Relaxed structures from a DFT study of these cases:
- the reaction Al* + F* + H2O(g) → Al(OH)* + HF(g) at a top Al atom (originally bonded to 5 F) on α-AlF3(01-12) at its fivefold site
- the reaction Al(OH)* + 2 F* → Al vacancy + AlF2(OH)(g) at a top Al atom (originally bonded to 5 F) on α-AlF3(01-12) at its fivefold site
- the reaction Al* + 3 F* → Al vacancy + AlF3(g) at a top Al atom (originally bonded to 5 F) on α-AlF3(01-12) at its fivefold site
- the reaction Al* + 3 F* + H2O(g) → Al vacancy + AlF2(OH)(g) + HF(g) at a top Al atom (originally bonded to 5 F) on α-AlF3(01-12) at its fivefold site
- the vacancy left by removing a top Al atom (originally bonded to 5 F) and 3 F on α-AlF3(01-12) at its fivefold site
- the etch reaction AlF3(s) + H2O(g) → AlF2(OH)(g) + HF(g) of bulk AlF3 (R-3c)
- a top Al atom (originally bonded to 5 F) carrying 1 OH (the surface has 1 F fewer) on α-AlF3(01-12) at its fivefold site

They can include metastable forms and reference structures, such as a clean host or a free molecule. Learned potentials proposed many of the starting structures, and made any amorphous part.

A slab (Al48F143HO), relaxed in r2SCAN+rVV10 with the first 56 atoms held:
193
Lattice="13.872 0 0 0.5614 13.8607 0 0 0 30" pbc="T T F"
F 6.68 0.451 6
F 13.616 0.451 6.001
F 3.353 3.916 6
F 10.285 3.914 6.001
F 6.958 7.379 6.001
F 13.898 7.383 6
F 3.633 10.847 6
F 10.57 10.849 6
F 1.965 0.369 7.363
F 8.901 0.369 7.363
F 3.991 1.794 7.396
F 10.927 1.794 7.397
F 5.574 3.834 7.363
F 12.509 3.834 7.362
F 0.663 5.26 7.395
F 7.6 5.259 7.396
F 2.246 7.3 7.363
F 9.181 7.299 7.362
F 4.272 8.725 7.396
F 11.207 8.725 7.395
F 5.854 10.765 7.363
F 12.791 10.765 7.363
F 0.944 12.19 7.396
F 7.88 12.19 7.396
Al 0.153 0.141 7.579
Al 7.089 0.141 7.579
Al 3.762 3.606 7.579
Al 10.697 3.606 7.58
Al 0.434 7.072 7.579
Al 7.37 7.071 7.579
Al 4.042 10.536 7.579
Al 10.978 10.537 7.579
Al 3.605 0.18 7.966
Al 10.541 0.18 7.967
Al 0.277 3.646 7.966
Al 7.214 3.645 7.967
Al 3.886 7.111 7.966
Al 10.822 7.111 7.965
Al 0.559 10.576 7.966
Al 7.494 10.576 7.966
F 6.93 1.913 8.076
F 13.866 1.913 8.076
F 2.002 3.298 8.083
F 8.938 3.297 8.086
F 3.603 5.378 8.076
F 10.539 5.378 8.075
F 5.611 6.763 8.085
F 12.546 6.763 8.082
F 7.211 8.843 8.075
F 14.147 8.843 8.077
F 2.283 10.227 8.084
F 9.219 10.228 8.083
F 3.883 12.308 8.076
F 10.819 12.308 8.077
F 5.891 13.693 8.084
F 12.827 13.693 8.084
F 4.141 3.339 9.422
F 11.072 3.34 9.427
F 0.81 6.805 9.425
F 7.751 6.804 9.421
F 4.422 10.271 9.424
F 11.356 10.268 9.426
F 1.093 13.733 9.422
F 8.028 13.734 9.424
F 3.294 0.604 9.616
F 10.231 0.601 9.618
F 6.902 4.07 9.615
F 13.838 4.072 9.613
F 3.573 7.535 9.615
F 10.517 7.528 9.62
F 7.185 10.999 9.616
F 14.119 10.999 9.615
F 5.458 0.597 10.884
F 12.393 0.595 10.88
F 0.67 2.013 10.874
F 7.602 2.014 10.88
F 2.133 4.066 10.87
F 9.065 4.059 10.888
F 4.278 5.482 10.881
F 11.214 5.477 10.885
F 5.74 7.529 10.872
F 12.675 7.521 10.893
F 0.95 8.945 10.88
F 7.887 8.945 10.88
F 2.412 10.993 10.877
F 9.35 10.987 10.882
F 4.558 12.412 10.883
F 11.493 12.407 10.892
Al 0.273 0.275 11.139
Al 7.21 0.275 11.142
Al 3.881 3.743 11.139
Al 10.819 3.74 11.149
Al 0.557 7.205 11.143
Al 7.491 7.206 11.136
Al 4.164 10.673 11.141
Al 11.101 10.665 11.145
Al 0.42 3.743 11.345
Al 7.349 3.744 11.348
Al 3.743 0.281 11.353
Al 10.681 0.278 11.356
Al 4.028 7.211 11.35
Al 10.963 7.2 11.364
Al 0.699 10.674 11.351
Al 7.635 10.673 11.352
F 3.492 2.045 11.613
F 10.432 2.041 11.622
F 5.596 3.42 11.606
F 12.54 3.415 11.605
F 7.101 5.508 11.61
F 14.044 5.506 11.616
F 2.275 6.886 11.613
F 9.207 6.883 11.614
F 3.777 8.974 11.614
F 10.717 8.963 11.625
F 12.818 10.347 11.611
F 5.881 10.351 11.611
F 7.386 12.437 11.615
F 14.32 12.437 11.613
F 2.552 13.816 11.611
F 9.489 13.816 11.613
F 6.908 0.736 12.881
F 13.84 0.741 12.875
F 3.585 4.211 12.879
F 10.515 4.212 12.885
F 7.18 7.673 12.869
F 14.126 7.677 12.878
F 3.857 11.139 12.877
F 10.793 11.122 12.882
F 4.128 0.007 13.071
F 11.071 0.012 13.076
F 0.842 3.463 13.052
F 7.712 3.463 13.066
F 4.423 6.941 13.068
F 11.346 6.901 13.091
F 1.092 10.402 13.068
F 8.025 10.404 13.071
F 12.683 4.098 14.315
F 2.116 0.627 14.433
F 9.056 0.632 14.426
F 4.254 2.145 14.397
F 11.234 2.137 14.447
F 0.949 5.615 14.394
F 7.873 5.6 14.388
F 2.413 7.568 14.417
F 9.334 7.562 14.427
F 4.553 9.078 14.411
F 11.475 9.055 14.431
F 6.01 11.035 14.409
F 12.944 11.009 14.416
F 1.216 12.537 14.4
F 8.158 12.535 14.427
Al 0.372 0.415 14.526
Al 7.313 0.411 14.532
Al 3.976 3.882 14.532
Al 10.934 3.879 14.537
F 5.724 4.09 14.475
Al 7.596 7.339 14.514
Al 0.671 7.352 14.525
Al 4.269 10.816 14.527
Al 11.201 10.794 14.532
Al 3.884 0.401 14.916
Al 10.822 0.391 14.923
Al 7.502 3.849 14.907
Al 0.544 3.869 14.881
Al 4.173 7.332 14.913
Al 11.11 7.292 14.934
Al 0.839 10.796 14.911
Al 7.77 10.786 14.915
F 9.279 3.479 15.041
F 5.681 0.086 15.092
F 12.624 0.081 15.108
F 0.244 2.066 15.115
F 7.169 2.054 15.143
F 2.347 3.565 15.103
F 3.853 5.533 15.128
F 5.971 7.014 15.094
F 12.925 7.048 15.114
F 0.553 8.998 15.133
F 7.46 8.986 15.119
F 2.641 10.495 15.098
F 9.57 10.485 15.104
F 11.081 12.446 15.125
F 4.142 12.461 15.137
O 10.805 5.482 15.328
H 10.439 5.506 16.222
F 3.609 0.843 16.494
F 10.522 0.791 16.507
F 0.216 4.294 16.455
F 7.302 4.305 16.496
F 10.788 7.745 16.516
F 3.891 7.755 16.494
F 0.542 11.223 16.489
F 7.461 11.186 16.498

A slab (Al48F143HO), relaxed in r2SCAN+rVV10 with the first 56 atoms held:
193
Lattice="13.872 0 0 0.5614 13.8607 0 0 0 30" pbc="T T F"
F 6.68 0.451 6
F 13.616 0.451 6.001
F 3.353 3.916 6
F 10.285 3.914 6.001
F 6.958 7.379 6.001
F 13.898 7.383 6
F 3.633 10.847 6
F 10.57 10.849 6
F 1.965 0.369 7.363
F 8.901 0.369 7.363
F 3.991 1.794 7.396
F 10.927 1.794 7.397
F 5.574 3.834 7.363
F 12.509 3.834 7.362
F 0.663 5.26 7.395
F 7.6 5.259 7.396
F 2.246 7.3 7.363
F 9.181 7.299 7.362
F 4.272 8.725 7.396
F 11.207 8.725 7.395
F 5.854 10.765 7.363
F 12.791 10.765 7.363
F 0.944 12.19 7.396
F 7.88 12.19 7.396
Al 0.153 0.141 7.579
Al 7.089 0.141 7.579
Al 3.762 3.606 7.579
Al 10.697 3.606 7.58
Al 0.434 7.072 7.579
Al 7.37 7.071 7.579
Al 4.042 10.536 7.579
Al 10.978 10.537 7.579
Al 3.605 0.18 7.966
Al 10.541 0.18 7.967
Al 0.277 3.646 7.966
Al 7.214 3.645 7.967
Al 3.886 7.111 7.966
Al 10.822 7.111 7.965
Al 0.559 10.576 7.966
Al 7.494 10.576 7.966
F 6.93 1.913 8.076
F 13.866 1.913 8.076
F 2.002 3.298 8.083
F 8.938 3.297 8.086
F 3.603 5.378 8.076
F 10.539 5.378 8.075
F 5.611 6.763 8.085
F 12.546 6.763 8.082
F 7.211 8.843 8.075
F 14.147 8.843 8.077
F 2.283 10.227 8.084
F 9.219 10.228 8.083
F 3.883 12.308 8.076
F 10.819 12.308 8.077
F 5.891 13.693 8.084
F 12.827 13.693 8.084
F 4.131 3.338 9.426
F 11.071 3.344 9.426
F 0.811 6.803 9.424
F 7.747 6.804 9.423
F 4.419 10.266 9.423
F 11.357 10.268 9.421
F 1.094 13.74 9.428
F 8.033 13.735 9.421
F 3.295 0.603 9.615
F 10.231 0.609 9.612
F 6.913 4.068 9.619
F 13.856 4.058 9.624
F 3.57 7.533 9.615
F 10.504 7.538 9.611
F 7.182 10.997 9.616
F 14.122 10.996 9.618
F 5.464 0.595 10.866
F 12.401 0.6 10.884
F 0.679 2.015 10.912
F 7.614 2.016 10.885
F 2.125 4.05 10.933
F 9.074 4.073 10.904
F 4.272 5.475 10.873
F 11.213 5.485 10.878
F 5.734 7.522 10.872
F 12.673 7.531 10.87
F 0.947 8.942 10.892
F 7.882 8.944 10.883
F 2.411 10.988 10.883
F 9.346 10.994 10.878
F 4.561 12.403 10.875
F 11.495 12.411 10.863
Al 0.28 0.274 11.15
Al 7.214 0.275 11.139
Al 3.888 3.735 11.144
Al 10.821 3.743 11.149
Al 0.55 7.202 11.142
Al 7.486 7.206 11.14
Al 4.163 10.666 11.142
Al 11.099 10.676 11.137
Al 3.754 0.271 11.347
Al 10.683 0.279 11.342
Al 4.022 7.204 11.349
Al 10.958 7.215 11.341
Al 0.408 3.739 11.381
Al 7.36 3.744 11.358
Al 0.698 10.672 11.357
Al 7.634 10.674 11.353
F 3.506 2.034 11.62
F 10.424 2.041 11.608
F 5.609 3.414 11.608
F 12.531 3.408 11.599
F 7.1 5.507 11.617
F 14.031 5.505 11.618
F 2.268 6.88 11.609
F 9.204 6.888 11.609
F 3.775 8.967 11.615
F 10.709 8.979 11.606
F 5.88 10.347 11.612
F 12.815 10.354 11.613
F 7.384 12.437 11.613
F 14.324 12.436 11.621
F 2.561 13.807 11.609
F 9.49 13.811 11.605
F 6.904 0.74 12.873
F 13.855 0.735 12.891
F 3.607 4.206 12.873
F 10.588 4.217 12.896
F 7.165 7.667 12.874
F 14.112 7.652 12.882
F 3.858 11.128 12.879
F 10.794 11.149 12.873
F 11.637 13.833 13.047
F 0.672 3.478 13.14
F 7.765 3.481 13.077
F 4.411 6.927 13.066
F 11.356 6.959 13.054
F 1.086 10.399 13.078
F 8.023 10.396 13.071
F 4.73 13.845 13.056
F 11.209 2.136 14.267
F 2.152 0.61 14.357
F 9.062 0.626 14.401
F 4.331 2.126 14.383
F 5.759 4.108 14.41
F 7.896 5.618 14.443
F 2.394 7.544 14.41
F 9.316 7.628 14.365
F 4.542 9.06 14.413
F 11.487 9.091 14.396
F 6.01 11.016 14.423
F 12.95 11.036 14.423
F 1.239 12.524 14.441
F 8.16 12.533 14.397
Al 0.41 0.398 14.536
Al 7.321 0.409 14.521
Al 4.025 3.861 14.515
F 0.928 5.59 14.462
Al 0.65 7.324 14.532
Al 7.584 7.353 14.524
Al 4.266 10.798 14.529
Al 11.206 10.832 14.525
Al 10.923 3.869 14.566
Al 3.904 0.388 14.891
Al 10.842 0.422 14.866
Al 7.51 3.858 14.923
Al 4.156 7.309 14.911
Al 11.062 7.354 14.876
Al 0.838 10.776 14.925
Al 7.776 10.792 14.914
F 2.402 3.489 15.026
Al 0.605 3.813 15.025
O 12.623 4.108 15.043
F 5.699 0.077 15.104
F 12.634 0.098 15.067
F 7.192 2.054 15.123
F 9.301 3.519 15.12
F 3.863 5.503 15.126
F 10.658 5.583 15.064
F 5.959 7.015 15.092
F 12.874 7.01 15.098
F 0.525 8.972 15.131
F 7.453 8.994 15.143
F 2.64 10.474 15.106
F 9.58 10.496 15.095
F 4.147 12.448 15.126
F 11.085 12.478 15.134
F 0.338 2.005 15.23
H 12.65 4.705 15.809
F 10.575 0.912 16.433
F 3.578 0.829 16.459
F 7.202 4.257 16.504
F 3.862 7.724 16.491
F 10.792 7.766 16.465
F 0.539 11.184 16.506
F 7.499 11.224 16.493
F 0.633 4.308 16.632
